Simulation summary

Y2ZnAl in Fm-3m, (110) facet, film thickness 10.0 Å
functional: GGA-PBEsol
E_vac − E_F: 3.64 eV

τ-MnAl in P4/mmm, Nb substituting for Al, 25% Nb
functional: WC
electronic density of states near the Fermi level (within about 0.4 eV): 0.794 states/eV per atom
spin polarisation in the vicinity of the Fermi level: -70.39 %
net spin magnetization integrated over the cell: 5.996 Bohr magnetons
largest atomic spin magnetic moment: 1.567 Bohr magnetons

Ti4AlSiC2 in P-6m2, neutral missing titanium atom (VTi) (site 1 of 2), 32 atoms per supercell
functional: mBEEF
electronic density of states near the Fermi level (within about 0.4 eV): 0.405 states/eV per atom

BaRh2Zn2 in I4/mmm, (100) facet, film thickness 4.5 Å
functional: r²SCAN+SOC
remark: doubtful: it includes the strain energy of another functional's geometry
surface energy γ: 0.98 J m-2

TaRuCoGa in F-43m, (110) facet, film thickness 6.4 Å
functional: HISS
electronic density of states near the Fermi level (within about 0.2 eV): 0.201 states/eV per atom
spin polarisation in the vicinity of the Fermi level: 16.22 %
largest atomic spin magnetic moment: 1.687 Bohr magnetons

cadmium chromium sulfide (CdCr2S4) in I41/amd, antimony at the cadmium position (SbCd), substitution level 1/4
functional: r²SCAN+rVV10
net spin magnetization integrated over the cell: 25 Bohr magnetons
largest atomic spin magnetic moment: 3.186 Bohr magnetons

Sr3Au4Al2 in C2/m, neutral strontium self-interstitial (Sr_i), 27 atoms per supercell
functional: r²SCAN
electronic density of states near the Fermi level (within about 0.4 eV): 0.507 states/eV per atom

InGaS2Se in Cm, (010) surface, 5.7 Å film
functional: HSE
surface energy γ: 0.37 J m-2

ScPtGaAl, (110) film, roughly 12 angstroms thick, using the ordered phase's crystallographic axes
functional: GGA-PBEsol
length of lattice vector a: 5.281 Å
lattice constant b: 6.631 Å
mean distance to the closest neighbouring atom: 2.564 Å
geometric thickness (center to center of the outermost atoms): 10.34 Å

In5P2As3 in I-4m2, (100) facet, film thickness 6.4 Å
functional: HISS
VBM depth below vacuum: 5.60 eV

Ba3Sc2BiO9 in P-3m1, neutral missing barium atom (VBa) (site 2 of 2), 30 atoms per supercell
functional: vdW-DF3-opt1
electronic density of states near the Fermi level (within about 0.4 eV): 0.797 states/eV per atom

InAg8Te6 in P1, near configuration
functional: GGA-PBEsol
remark: doubtful: the cells may differ in a second way, such as a distortion that only some of them made, so their differences needn't come from the stated change
energy of the pair relative to the two isolated defects: -0.140 eV